DFT results

According to PBE+D3(BJ), bismuth phosphide (P6̄m2) has a heat of formation of 0.23 eV atom⁻¹.
At the GGA-PBEsol level, BiNbO₆Pb₂ (Pmm2) (remark: doubtful: it includes the strain energy of another functional's geometry) shows a heat of formation of -1.65 eV atom⁻¹.
At the GGA-PBEsol level, AlN₄ScY₂ (P4̄2m) (remark: doubtful: it includes the strain energy of another functional's geometry) shows a heat of formation of -1.45 eV atom⁻¹.
At the SevenNet-0+D3(BJ) (machine-learned potential) level, InSbSe2Te (R3m) shows a heat of formation of -0.35 eV atom⁻¹.